Computed values

## B2 PdCu (Pm-3m), Ge substituting for Cu, 1 in 16
HSE06 results
near-Fermi-level density of states (DOS, window half-width ≈ 0.4 eV): 0.217 states/eV per atom

## nickel gallium telluride Ni3GaTe2, Ga-site Sn (Sn_Ga) in a sheet, dopant: Sn, 11.1%
r²SCAN+SOC results
near-Fermi-level density of states (DOS, window half-width ≈ 0.4 eV): 0.593 states/eV per atom

## TiSi (Cmmm)
r²SCAN+rVV10 results
near-Fermi-level density of states (DOS, window half-width ≈ 0.2 eV): 0.519 states/eV per atom
average Fermi velocity: 4.672 10⁵ m/s

## Mo3Te4 (R-3)
r2SCAN results
lattice parameter a: 10.39 angstrom
c lattice constant: 11.90 angstrom
measured: a = 10.2, c = 11.65 Å

## L10 VIr, Ir-site Ga (Ga_Ir), dopant: Ga, 6.25%
BEEF-vdW results
near-Fermi-level density of states (DOS, window half-width ≈ 0.4 eV): 0.981 states/eV per atom

## TaW3S5Se3 (P3m1)
LDA results
near-Fermi-level density of states (DOS, window half-width ≈ 0.4 eV): 0.190 states/eV per atom

## hafnium tin telluride HfSnTe4 (P3m1), Sn-site Al (Al_Sn), 1-in-4 replacement
LDA results
substitution energy E_sub: -0.85 eV

## ZrMoN2 (R-3), neutral Mo vacancy (site 1 of 2), 48-atom cell
r2SCAN results
near-Fermi-level density of states (DOS, window half-width ≈ 0.4 eV): 0.312 states/eV per atom